Computed values

formula  space group  case  method  remark  result
CaYAuSn  F4̄3m, no. 216  -  PET-MAD-S 1.6 (machine-learned potential)  -  Hill-averaged shear modulus GH 31.29 GPa; Hill Young's modulus EH 80.12 GPa; C11 110.3 GPa; C12 36.09 GPa; C44 27.92 GPa; Poisson's ratio (Voigt–Reuss–Hill average) 0.280
MgCuInTe₃  Cm, no. 8  -  GGA-PBEsol  -  electron band mass 0.07 m0
Mo₂Ru₃Ni  P3m1, no. 156  -  PET-OMat-S (machine-learned potential)  without LO-TO splitting  highest-frequency Γ mode without LO–TO splitting 244 cm^-1
MgInAlO₄  Cm, no. 8  Si substitutional on Al (Si_Al) (4-fold site), sublattice concentration 1/4  r²SCAN  -  lattice constant a 10.38 Å; unit-cell edge length b 6.118 Å; length of lattice vector c 6.244 Å; avg. dopant–NN distance (4 neighbors) 1.667 Å; volume change per atom 2.688 %
layered lithium niobite  -  As substitutional on Li (As_Li), sublattice concentration 1/8  r2SCAN+D3(BJ)  -  calculated width of the largest electronic gap close to EF 1.076 eV; calculated occupied-unoccupied gap 1.076 eV
AuCoS₂  R3̄m, no. 166  (101̄0) face, 5.7 Å thick layer  HSE  doubtful  work function 5.10 eV
TiIrGe  P6̄2c, no. 190  neutral Ge-on-Ir antisite defect (Ge_Ir) (10-fold site), calculated in a cell of 36 atoms  r²SCAN  -  density of states N(E) averaged over approximately EF ± 0.4 eV 0.434 states/eV per atom
In₂TeSe  Cm, no. 8  isolated sheet, 2 monolayers  rVV10  -  hole effective mass mh* harmonically averaged over directions 0.747 m0
Ba2IrCu  R3m  Pt substituting for Cu, 1 in 7  HSE  -  density of states N(E) averaged over approximately EF ± 0.4 eV 0.490 states/eV per atom
MgGeF₄  P1, no. 1  isolated sheet, 2 monolayers  HSEsol  -  ionization energy 7.46 eV
Ni₂CuAl₂  R3m, no. 160  -  r²SCAN  -  lattice constant a 2.668 Å; length of lattice vector c 29.52 Å
Sc₂IrCoGa₄  Amm2, no. 38  (010) face, 8.1 Å thick layer  HSE  -  density of states N(E) averaged over approximately EF ± 0.2 eV 0.455 states/eV per atom
PtAg  P4/nmm, no. 129  (110) face, 5.9 Å thick layer  GGA-PBEsol  -  density of states N(E) averaged over approximately EF ± 0.2 eV 0.891 states/eV per atom
Ga6AlAs7  R3  neutral As vacancy (site 1 of 3), 42-atom cell  r²SCAN  doubtful  net spin magnetic moment per cell 0.500 μ_B; maximum spin magnetic moment on a single atom 0.051 μ_B
TiTaMoRh  F-43m  (110) surface, 8.8 Å film  r²SCAN  -  density of states N(E) averaged over approximately EF ± 0.2 eV 0.643 states/eV per atom
La₂Rh₃ZnSi₄  P4̄m2, no. 115  -  r²SCAN  -  density of states N(E) averaged over approximately EF ± 0.4 eV 0.589 states/eV per atom
Zr5ScNbRh5  P1  close pair  r2SCAN+SOC  -  density of states N(E) averaged over approximately EF ± 0.4 eV 0.669 states/eV per atom
In₂Ga₃AsSb₄  R3m, no. 160  (112̄0) face, 8.8 Å thick layer  r2SCAN+D3(BJ)  doubtful: it includes the strain energy of another functional's geometry  surface energy γ 0.61 J m⁻²
SrTl₂O₂  R3̄m, no. 166  In substitutional on Tl (In_Tl), sublattice concentration 1/14  HSE06+D3(BJ)  -  calculated width of the largest electronic gap close to EF 1.713 eV; calculated occupied-unoccupied gap 1.713 eV
CoPtCuAl₅  P4mm, no. 99  -  r2SCAN+rVV10  doubtful: it includes the strain energy of another functional's geometry  ΔHf -0.43 eV/atom
Ba₃Zn₃Ga  P1̄, no. 2  Zr substitutional on Ba (Zr_Ba) (7-fold site), sublattice concentration 1/12  r²SCAN  -  substitutional energy 1.39 eV
Sc4InBiN2  Amm2  -  r²SCAN  -  cell volume per atom 17.4 Å³/atom
Sr4Au3Bi  I4/mmm  -  r²SCAN  -  density of states N(E) averaged over approximately EF ± 0.4 eV 0.487 states/eV per atom
Co2Pt6Cu5Ni3  C2  -  MACE-MPA-0 (machine-learned potential)  -  ΔHf -0.08 eV/atom